Computed values

Cr3Mn3In2 (space group Amm2) by r2SCAN meta-GGA → magnetic moment 0.94 μB per atom
AsFe2O3Sr2 (space group P4/nmm) by r2SCAN meta-GGA → magnetic moment 0.00 μB per atom
BiMoSbSe5 (space group Pbam) by r²SCAN+rVV10 → magnetic moment 0.00 μB per atom
Cr2SnSe5 (space group P-1) by r²SCAN+rVV10 → magnetic moment 0.00 μB per atom
Al2O7Si2 (space group C2/m) by r2SCAN meta-GGA → magnetic moment 0.00 μB per atom
GaO2Ta (space group Cmmm) by r2SCAN meta-GGA → magnetic moment 0.00 μB per atom
NiO4Ta (space group I41md) by r²SCAN+U → magnetic moment 0.17 μB per atom
Mn2S5Sc2 (space group C2/m) by r²SCAN+rVV10 → magnetic moment 0.00 μB per atom
FMgPSr (space group R-3m) by r2SCAN meta-GGA → magnetic moment 0.00 μB per atom
Al2FeLu (space group Cmcm) by r2SCAN meta-GGA → magnetic moment 0.52 μB per atom
Nb4P3N (space group Pmm2) by r²SCAN+rVV10 → magnetic moment 0.00 μB per atom
O5Pd2TiTl (space group P4mm) by r2SCAN meta-GGA → magnetic moment 0.00 μB per atom
Ba2C2Os (space group Immm) by r2SCAN meta-GGA → magnetic moment 0.00 μB per atom
FeO6Sc3 (space group P1) by r²SCAN+U → magnetic moment 0.00 μB per atom
Ca3MoO5 (space group P-1) by r2SCAN meta-GGA (remark: the magnetic order is undecided) → magnetic moment 0.22 μB per atom
Sn8Ti3 (space group Pmmm) by r2SCAN meta-GGA → magnetic moment 0.00 μB per atom
O3Sr5 (space group Pmmn) by r2SCAN meta-GGA (remark: the magnetic order is undecided) → magnetic moment 0.01 μB per atom
CaMg2Se3 (space group I4/mmm) by r²SCAN+rVV10 → magnetic moment 0.00 μB per atom
Gd5Ru2O12 (space group C2/m) by r2SCAN meta-GGA → magnetic moment 0.00 μB per atom
Ni2Pd11Sn3 (space group P4/mmm) by r2SCAN meta-GGA (remark: the magnetic order is undecided) → magnetic moment 0.19 μB per atom
LiFeGa2 (space group Fm-3m) by r2SCAN meta-GGA → magnetic moment 0.00 μB per atom
Au4PCl (space group R-3m) by r²SCAN+rVV10 → magnetic moment 0.00 μB per atom
Cs6Ge6MgSi2 (space group Fmm2) by HSE06 hybrid DFT → magnetic moment 0.00 μB per atom
AgBiTe2 (space group R-3m) by r²SCAN+rVV10 → magnetic moment 0.00 μB per atom
CPd2 (space group P-31m) by r2SCAN meta-GGA → magnetic moment 0.00 μB per atom
CsVF3 (space group P63mc) by r²SCAN+U → magnetic moment 0.00 μB per atom
CrCuNi2O6 (space group P1) by r²SCAN+U (remark: the magnetic order is undecided) → magnetic moment 0.23 μB per atom
Mn2BiAs (space group Pnma) by r2SCAN meta-GGA → magnetic moment 1.94 μB per atom
Ca3Sc (space group Pbcm) by r2SCAN meta-GGA (remark: the magnetic order is undecided) → magnetic moment 0.16 μB per atom
Hf2ZrN4 (space group C2/m) by r2SCAN meta-GGA → magnetic moment 0.00 μB per atom
PRhSc (space group P-62m) by r2SCAN meta-GGA → magnetic moment 0.00 μB per atom
Mg3BiAs2P (space group Pnma) by r²SCAN+rVV10 → magnetic moment 0.00 μB per atom